According to r²SCAN, the substitutional-interstitial Cu-N pair (Cu on the Rh site) in Rh (space group Fm3̄m) (3.32 Å pair in a 108-site cell, 3 host atoms common to both first shells, N–Rh coordination number 6) has a relaxation volume difference ΔΩ_rel (pair minus sum of isolated defects) of -0.1 Å3, a greatest distance moved by a host atom of 0.10 Å, a q_Bader(Cu) of 0.23 e, a d_min(Cu-Rh) of 2.66 Å, a displacement of Cu from the ideal lattice site of 0.04 Å and a q_Bader(N) of -0.88 e. At the r²SCAN level, the substitutional-interstitial Cu-H pair (Cu on the Ru site) in Ru (space group P6₃/mmc) (cell with 96 lattice sites, defect–defect distance 4.27 Å, 1 bridging host atom, H 6-fold coordinated to Ru) shows a relaxation volume difference ΔΩ_rel (pair minus sum of isolated defects) of -0.1 Å3, a greatest distance moved by a host atom of 0.04 Å, a q_Bader(Cu) of 0.06 e, a d_min(Cu-Ru) of 2.64 Å, a displacement of Cu from the ideal lattice site of 0.01 Å and a q_Bader(H) of -0.20 e. According to r²SCAN, the substitutional-interstitial Mn-N pair (Mn on the Cu site) in Al₂Cu (space group I4/mcm) (θ-phase, 96 lattice sites per supercell, pair distance 5.69 Å, sharing no host neighbours, N sitting next to 4 Al atoms) has a relaxation volume difference ΔΩ_rel (pair minus sum of isolated defects) of 0.3 Å3, a greatest distance moved by a host atom of 0.17 Å, a q_Bader(Mn) of -1.88 e, a d_min(Mn-Cu) of 2.41 Å, a displacement of Mn from the ideal lattice site of 0.03 Å and a q_Bader(N) of -2.41 e. According to r²SCAN, the Si_Al–O_Ni pair with O off-center in AlNi (space group Pm3̄m) (CsCl-type structure, 108-site supercell, pair separation 3.79 Å, ideal site separation 4.75 Å, 1 shared host neighbour(s), O coordinated by 4 Al and 1 Ni) has a relaxation volume difference ΔΩ_rel (pair minus sum of isolated defects) of 0.2 Å3, a greatest distance moved by a host atom of 0.36 Å, a q_Bader(Si) of 0.24 e, a d_min(Si-Ni) of 2.27 Å, a displacement of Si from the ideal lattice site of 0.08 Å and a q_Bader(O) of -1.72 e.